- V3Cr2W7 [Immm, orthorhombic]: PBEsol+DMFT largest local d moment surviving at long times in the paramagnet 0.096 μB, maximum short-time (τ = 0) d-shell moment 1.861 μB, effective mass enhancement 1.107
- Ti3Ir2Ga3 [P-62m, hexagonal]: PBEsol+DMFT largest local d moment surviving at long times in the paramagnet 0.057 μB, maximum short-time (τ = 0) d-shell moment 1.577 μB, effective mass enhancement 1.109
- α-MoB2 [P6/mmm]: PBEsol+DMFT largest local d moment surviving at long times in the paramagnet 0.156 μB, maximum short-time (τ = 0) d-shell moment 1.742 μB, effective mass enhancement 1.130
- YLuCo2C2 [Fmmm, orthorhombic]: PBEsol+DMFT largest local d moment surviving at long times in the paramagnet 0.651 μB, maximum short-time (τ = 0) d-shell moment 1.538 μB, effective mass enhancement 2.126
- WRu3Ge4 [R3, rhombohedral]: PBEsol+DMFT largest local d moment surviving at long times in the paramagnet 0.117 μB, maximum short-time (τ = 0) d-shell moment 1.480 μB, effective mass enhancement 1.103
- Zr3Ti3Zn2Si [P-62m, hexagonal]: PBEsol+DMFT largest local d moment surviving at long times in the paramagnet 0.289 μB, maximum short-time (τ = 0) d-shell moment 1.675 μB, effective mass enhancement 1.141
- CsRbV2P4 [F-43m, cubic]: PBEsol+DMFT largest local d moment surviving at long times in the paramagnet 0.223 μB, maximum short-time (τ = 0) d-shell moment 1.825 μB, effective mass enhancement 1.236
- NbZr3N4 [Pmmm], on the lattice of HfZr3N4: PBEsol+DMFT largest local d moment surviving at long times in the paramagnet 0.117 μB, maximum short-time (τ = 0) d-shell moment 1.611 μB, effective mass enhancement 1.058
- Mn2RhIn [F-43m, cubic]: PBEsol+DMFT (remark: not the ground state) largest local d moment surviving at long times in the paramagnet 3.858 μB, maximum short-time (τ = 0) d-shell moment 3.968 μB
- VPd2Zn [Fmmm]: PBEsol+DMFT largest local d moment surviving at long times in the paramagnet 2.372 μB, maximum short-time (τ = 0) d-shell moment 2.857 μB
- Ta2Ru3 [I4/mmm, tetragonal]: PBEsol+DMFT largest local d moment surviving at long times in the paramagnet 0.162 μB, maximum short-time (τ = 0) d-shell moment 1.514 μB, effective mass enhancement 1.174
- Pt2CoIn [P4/mmm]: PBEsol+DMFT largest local d moment surviving at long times in the paramagnet 1.864 μB, maximum short-time (τ = 0) d-shell moment 1.976 μB